DFT results

## alpha-quartz SiO2 (P3221), As on Si's site next to N on O's site, charge -1, spin 1/2, about C1 symmetry, nucleus: O with 1 Si at 1.60 Å and 1 As at 1.86 Å, 1.86 Å from the atom with the most spin
DD-PBE0 on HSE06 geometries results
remark: this charge is never the stable one
isotropic hyperfine interaction with the oxygen-17 nucleus: -119 MHz
oxygen-17 anisotropic hyperfine constant b, defined by A∥ = a + 2b: -34.8 MHz
¹⁷O quadrupolar coupling constant CQ: -5.48 MHz
∫(ρ↑ − ρ↓) dV over the atom's Voronoi cell: 0.201 electrons

## m-hafnia, Mo incorporated on the Hf sublattice, charge -1, spin 3/2, about C1 symmetry, nucleus: O with 3 Hf at 2.12 to 2.24 Å and 1 Mo at 2.23 Å, 2.23 Å from the atom with the most spin
DD-PBE0 on HSE06 geometries results
isotropic hyperfine interaction with the oxygen-17 nucleus: -3.89 MHz
oxygen-17 anisotropic hyperfine constant b, defined by A∥ = a + 2b: 1.28 MHz
¹⁷O quadrupolar coupling constant CQ: -0.73 MHz
∫(ρ↑ − ρ↓) dV over the atom's Voronoi cell: 0.061 electrons